DFT results

Crystal, System, Functional, Remark, Result
the gas-phase reaction ScCl2(SH) → ScCl2 + SH, -, CCSD(T)//PBE0-D3(BJ), not checked against measurements, bond-breaking enthalpy at 298 K 383.9 kJ mol⁻¹
gas-phase reaction AuMe3(PMe3) → AuMe3 + PMe3, -, CCSD(T)//PBE0-D3(BJ), -, bond-breaking enthalpy at 298 K 173.2 kJ mol⁻¹
the gas-phase reaction Ru(EtCp)Me(CO)2 → Ru(EtCp)Me(CO) + CO, -, ωB97M(2)//PBE0-D3(BJ), this method missed its lab check, bond-breaking enthalpy at 298 K 210.3 kJ mol⁻¹
gas-phase reaction GaH2 → GaH + H, -, r²SCAN-D4//PBE0-D3(BJ), not checked against measurements, bond-breaking enthalpy at 298 K 185.1 kJ mol⁻¹
gas-phase reaction ZnMe2(PMe3) → ZnMe2 + PMe3, -, ωB97M-V//PBE0-D3(BJ), not checked against measurements, bond-breaking enthalpy at 298 K 24.1 kJ mol⁻¹; ΔG_rxn at 298 K and 1 bar -12 kJ mol⁻¹; ΔG_rxn at 500 K and 1 bar -40 kJ mol⁻¹; ΔG_rxn at 700 K and 1 bar -67 kJ mol⁻¹
gas-phase reaction GaMe2(SMe) → GaMe2 + SMe, -, PBE0-D3(BJ), not checked against measurements, bond-breaking enthalpy at 298 K 341.2 kJ mol⁻¹; entropy change of the reaction at 298 K and 1 bar 161 J/(mol K)
gas-phase reaction SiH3Cl → SiH2Cl + H, -, ωB97M-V//PBE0-D3(BJ), -, bond-breaking enthalpy at 298 K 386.1 kJ mol⁻¹; ΔG_rxn at 298 K and 1 bar 348 kJ mol⁻¹; ΔG_rxn at 500 K and 1 bar 322 kJ mol⁻¹; ΔG_rxn at 700 K and 1 bar 295 kJ mol⁻¹
the gas-phase reaction HfCl3(NiPr2) → HfCl3 + NiPr2, -, CCSD(T)//PBE0-D3(BJ), not checked against measurements, bond-breaking enthalpy at 298 K 417.7 kJ mol⁻¹
the gas-phase reaction CaBr2 → CaBr + Br, -, CCSD(T)//PBE0-D3(BJ), not checked against measurements, bond-breaking enthalpy at 298 K 422.3 kJ mol⁻¹
gas-phase reaction Co(CO)2(NO)(PMe3) → Co(CO)(NO)(PMe3) + CO, -, ωB97M-V//PBE0-D3(BJ), this method missed its lab check; the functionals disagree widely; spin-contaminated, bond-breaking enthalpy at 298 K 123.1 kJ mol⁻¹; ΔG_rxn at 298 K and 1 bar 72 kJ mol⁻¹; ΔG_rxn at 500 K and 1 bar 37 kJ mol⁻¹; ΔG_rxn at 700 K and 1 bar 1 kJ mol⁻¹
gas-phase reaction SnCl4(thf) → SnCl4 + THF, thf: tetrahydrofuran, r²SCAN-D4//PBE0-D3(BJ), not checked against measurements, bond-breaking enthalpy at 298 K 51.7 kJ mol⁻¹
the gas-phase reaction Os(CO)3 → Os(CO)2 + CO, -, r²SCAN-D4//PBE0-D3(BJ), this method missed its lab check; spin-orbit coupling is treated only roughly; a ground state's spin is unsure, bond-breaking enthalpy at 298 K 254.9 kJ mol⁻¹
gas-phase reaction GaMe3(C2H4) → GaMe3 + C2H4, -, PBE0-D3(BJ), this method missed its lab check; a ligand is only loosely held, bond-breaking enthalpy at 298 K 23.5 kJ mol⁻¹; entropy change of the reaction at 298 K and 1 bar 132 J/(mol K)
gas-phase reaction Y(acac)3 → Y(acac)2 + acac, acac: acetylacetonato, ωB97M(2)//PBE0-D3(BJ), not checked against measurements; the functionals disagree widely, bond-breaking enthalpy at 298 K 538.5 kJ mol⁻¹
the gas-phase reaction Si(nPr)Cl3 → Si(nPr)Cl2 + Cl, -, ωB97M-V//PBE0-D3(BJ), -, bond-breaking enthalpy at 298 K 475.5 kJ mol⁻¹; ΔG_rxn at 298 K and 1 bar 433 kJ mol⁻¹; ΔG_rxn at 500 K and 1 bar 404 kJ mol⁻¹; ΔG_rxn at 700 K and 1 bar 375 kJ mol⁻¹
gas-phase reaction Fe(acnac)2 → Fe(acnac) + acnac, acnac: 4-methylamino-3-penten-2-onato, PBE0-D3(BJ), not checked against measurements; a ground state's spin is unsure, bond-breaking enthalpy at 298 K 461.6 kJ mol⁻¹; entropy change of the reaction at 298 K and 1 bar 206 J/(mol K)
gas-phase reaction SiCl3(NMe2) → SiCl2(NMe2) + Cl, -, ωB97M-V//PBE0-D3(BJ), -, bond-breaking enthalpy at 298 K 468.8 kJ mol⁻¹; ΔG_rxn at 298 K and 1 bar 427 kJ mol⁻¹; ΔG_rxn at 500 K and 1 bar 397 kJ mol⁻¹; ΔG_rxn at 700 K and 1 bar 368 kJ mol⁻¹
gas-phase reaction BCl2(OSiH3) → BCl2 + OSiH3, -, ωB97M(2)//PBE0-D3(BJ), not checked against measurements, bond-breaking enthalpy at 298 K 627.0 kJ mol⁻¹
gas-phase reaction AsMe2(NiPr2) → AsMe2 + NiPr2, -, ωB97M-V//PBE0-D3(BJ), not checked against measurements, bond-breaking enthalpy at 298 K 229.8 kJ mol⁻¹; ΔG_rxn at 298 K and 1 bar 170 kJ mol⁻¹; ΔG_rxn at 500 K and 1 bar 130 kJ mol⁻¹; ΔG_rxn at 700 K and 1 bar 90 kJ mol⁻¹
gas-phase reaction InMeF2 → InMeF + F, -, r²SCAN-D4//PBE0-D3(BJ), not checked against measurements, bond-breaking enthalpy at 298 K 458.2 kJ mol⁻¹
gas-phase reaction Sn(CF3)4 → Sn(CF3)3 + CF3, -, ωB97M(2)//PBE0-D3(BJ), -, bond-breaking enthalpy at 298 K 259.4 kJ mol⁻¹
the gas-phase reaction Zr(NMe2)3(dmp) → Zr(NMe2)3 + dmp, dmp: 3-dimethylaminopropyl, PBE0-D3(BJ), not checked against measurements, bond-breaking enthalpy at 298 K 324.4 kJ mol⁻¹; entropy change of the reaction at 298 K and 1 bar 228 J/(mol K)
the gas-phase reaction RhCl → Rh + Cl, -, CCSD(T)//PBE0-D3(BJ), not checked against measurements; spin-orbit coupling is treated only roughly; a ground state's spin is unsure; the program warned about an electronic state, bond-breaking enthalpy at 298 K 381.6 kJ mol⁻¹
gas-phase reaction AlMe3(thf) → AlMe3 + THF, thf: tetrahydrofuran, PBE0-D3(BJ), this method missed its lab check, bond-breaking enthalpy at 298 K 90.2 kJ mol⁻¹; entropy change of the reaction at 298 K and 1 bar 169 J/(mol K)
gas-phase reaction ScCl2(OH) → ScCl2 + OH, -, ωB97M(2)//PBE0-D3(BJ), not checked against measurements, bond-breaking enthalpy at 298 K 536.7 kJ mol⁻¹
gas-phase reaction BCl2(OMe) → BCl(OMe) + Cl, -, PBE0-D3(BJ), not checked against measurements, bond-breaking enthalpy at 298 K 494.8 kJ mol⁻¹; entropy change of the reaction at 298 K and 1 bar 139 J/(mol K)
the gas-phase reaction SbMe2(SMe) → SbMe2 + SMe, -, PBE0-D3(BJ), not checked against measurements, bond-breaking enthalpy at 298 K 246.4 kJ mol⁻¹; entropy change of the reaction at 298 K and 1 bar 152 J/(mol K)
the gas-phase reaction GeCl4(SMe2) → GeCl4 + Me2S, -, PBE0-D3(BJ), not checked against measurements; a ligand is only loosely held, bond-breaking enthalpy at 298 K 14.6 kJ mol⁻¹; entropy change of the reaction at 298 K and 1 bar 129 J/(mol K)
the gas-phase reaction Ru(allyl)2(cod) → Ru(allyl)(cod) + allyl, "cod: 1,5-cyclooctadiene", PBE0-D3(BJ), not checked against measurements, bond-breaking enthalpy at 298 K 229.1 kJ mol⁻¹; entropy change of the reaction at 298 K and 1 bar 231 J/(mol K)
the gas-phase reaction GaBr3(AsH3) → GaBr3 + AsH3, -, CCSD(T)//PBE0-D3(BJ), -, bond-breaking enthalpy at 298 K 46.5 kJ mol⁻¹
the gas-phase reaction GeMe3(OtBu) → GeMe2(OtBu) + Me, -, ωB97M(2)//PBE0-D3(BJ), -, bond-breaking enthalpy at 298 K 338.2 kJ mol⁻¹
gas-phase reaction GaH2Cl → GaHCl + H, -, PBE0-D3(BJ), not checked against measurements, bond-breaking enthalpy at 298 K 313.9 kJ mol⁻¹; entropy change of the reaction at 298 K and 1 bar 121 J/(mol K)